PBEsol on r²SCAN+rVV10 geometries gives an isolated slab with 6 metal-atom layers built from bulk P42/nmc HfO2 in the (101) orientation (indexed on a 3.6 × 3.6 × 5.2 Å cell, 1×2 cell, bare, doped with 1 Si for Hf per 89 Å² cell, dopants in the outermost cation layer) (remark: not checked against measurements; the doped film is only metastable) an E_sol (α-cristobalite in, m-HfO2 out) of 0.521 eV per Si and a vacuum-level offset of the doped film minus that of the undoped film (dopant-side face relative to the opposite face) of 0.56 eV.